formula	symmetry	system	method	remark	result
Y2SnTe4	Cm	at 0.5 GPa	r2SCAN	-	volume 34.8 Å³ per atom
SrAg2S2	#141	uniaxial [100] strain of +1.5%	HSE06	-	calculated smallest direct gap 3.115 eV; hole mass (harmonic mean over directions) 0.540 m_e; energy relative to the unstrained cell 0.711 meV/atom; uniaxial stress, positive in tension 0.695 GPa
RhNiCu3Al5	#99	-	MACE-MPA-0 (machine-learned potential)	-	lowest optical phonon at the zone centre (negative if imaginary) 73.68 cm⁻¹
TiSOCl6	#2	external pressure of 3 GPa	rev-vdW-DF2	-	mean electron effective mass 1.75 electron masses
Ti4C3Pb	R-3m	-	PBEsol	-	calculated band gap 0.00 eV
Ir7Sn	#225	-	PBEsol	doubtful	density of states within about 0.2 eV of the Fermi level 0.789 states/eV per atom; elastic constant C44 211.8 GPa
SrRh2O6	P-31m	-	TM	-	net magnetic moment 0.23 μB per atom
magnesium zirconium trioxide (MgZrO3)	#99	lattice fixed to that of MgTiO3	vdW-DF2	doubtful	hole mass (harmonic mean over directions) 1.553 m_e
BaScIrO6	P312	-	MACE-MPA-0 (machine-learned potential)	-	lowest optical phonon at the zone centre (negative if imaginary) 72.90 cm⁻¹
W2Zr2S5Se3	#156	-	rev-vdW-DF2	-	density of states within about 0.4 eV of the Fermi level 0.354 states/eV per atom
2H-niobium disulphide	-	-	N12	-	density of states within about 0.2 eV of the Fermi level 0.925 states/eV per atom
SiO2	Fd-3m	+1.5% uniaxial strain along [111]	Tersoff (force field)	-	energy relative to the unstrained cell 1.508 meV/atom; uniaxial stress, positive in tension 1.785 GPa
Pd5AuCu8	Amm2	-	SCAN	-	calculated band gap 0.00 eV
CuCNS	#186	-	PBEsol	-	hole mass (harmonic mean over directions) 0.717 m_e
Zr4AlIn	#51	-	HSE06	doubtful: it includes the strain energy of another functional's geometry	energy relative to the P-6m2 order -0.305 meV/atom
Pb6STe5	C2/m	-	r2SCAN	-	volume 33.4 Å³ per atom
Mn2CoNi3	Cmmm	-	SOGGA	-	formation energy 0.00 eV per atom
HfZr5O6	#189	-	SevenNet-0 (machine-learned potential)	-	shear modulus (Hill average) 60.13 GPa; Young's modulus (Hill average) 163.6 GPa; elastic constant C11 221.3 GPa; elastic constant C12 145.3 GPa; elastic constant C13 183.9 GPa; elastic constant C33 406.3 GPa
CuSi	#194	-	r2SCAN	-	volume 16.8 Å³ per atom
CrMn2Co	Fm-3m	-	PBEsol+DMFT	-	largest lasting moment of a d shell in the paramagnet 1.629 μB; largest instantaneous moment of a d shell 2.538 μB; mass enhancement of the quasiparticles 3.003
TlVF8	#38	lattice fixed to that of TlNbF8	DSH	-	onset of strong absorption (10 per μm) 7.239 eV; reflectance at 589 nm 5.462 %; refractive index at 589 nm 1.610; extinction coefficient at 589 nm 0.000; refractive index at 193 nm 1.915; extinction coefficient at 193 nm 0.000
MgSc4Co5	#123	-	PBEsol	-	density of states within about 0.2 eV of the Fermi level 0.476 states/eV per atom
Al5InP2As4	#156	uniaxial [1-100] strain of +2%	TM	-	volume 22.8 Å³ per atom
CaMg2Hf9C3	P-3m1	-	r2SCAN	-	volume 19.0 Å³ per atom